Computed values

| Formula | System | Functional | Remark | Result |
|---|---|---|---|---|
| clean Pt(111) surface | one impact of a neutral 14.3 eV Xe atom, incident at 45° from the normal, on a line that passes 1.61 Å from Pt at the top and 0.84 Å from Pt at the top, slab at 0 K, depths below the host's highest atom, negative above it | r²SCAN molecular dynamics | one trajectory, not a mean | slab kinetic energy at 77.3 fs 0.63 eV; slab kinetic energy at 91.3 fs 2.39 eV; slab kinetic energy at 144.9 fs 2.31 eV; slab kinetic energy at 196.9 fs 1.72 eV; slab kinetic energy at 231.3 fs 1.75 eV; slab kinetic energy at 283 fs 2.07 eV |
| bare W(100) | one impact of a neutral 15 eV He atom, incident along the normal, on a line that passes 0.90 Å from W at the top and 1.31 Å from W 1.5 Å below the top, slab at 0 K, depths below the host's highest atom, negative above it | r²SCAN molecular dynamics | one trajectory, not a mean | slab kinetic energy at 81.8 fs 0.26 eV |
| p(2×2)-reconstructed clean Si(100) with buckled dimers | one impact of a neutral 12 eV He atom, incident along the normal, aimed at a point 0.1 Å from the middle of the widest gap between the top atoms, on a line that passes 2.00 Å from Si 1.4 Å below the top and 0.10 Å from Si 2.7 Å below the top, slab at 0 K, depths below the host's highest atom, negative above it | r²SCAN molecular dynamics | one trajectory, not a mean | slab kinetic energy at 79.4 fs 1.62 eV |
| (0001)-oriented graphite | one impact of a neutral 36 eV Ar atom, incident along the normal, on a line that passes 0.70 Å from C at the top and 0.72 Å from C at the top, slab at 0 K, depths below the host's highest atom, negative above it | r²SCAN molecular dynamics | one trajectory, not a mean | slab kinetic energy at 66.8 fs 10.19 eV; slab kinetic energy at 93.7 fs 14.68 eV; slab kinetic energy at 113.4 fs 14.14 eV; slab kinetic energy at 128.3 fs 12.81 eV; slab kinetic energy at 144.3 fs 17.60 eV; slab kinetic energy at 185 fs 11.72 eV |
| pristine monoclinic HfO2(-111) | one impact of a neutral 25 eV Ar atom, incident along the normal, aimed at a point 0.1 Å from the middle of the widest gap between the top atoms, on a line that passes 0.30 Å from O 2.0 Å below the top and 1.78 Å from Hf 1.5 Å below the top, slab at 0 K, depths below the host's highest atom, negative above it | r²SCAN molecular dynamics | one trajectory, not a mean | slab kinetic energy at 1.2 fs 0.00 eV; slab kinetic energy at 7.1 fs 0.00 eV; slab kinetic energy at 13 fs 0.00 eV; slab kinetic energy at 19 fs 0.05 eV; slab kinetic energy at 25.4 fs 0.45 eV; slab kinetic energy at 33.2 fs 4.12 eV |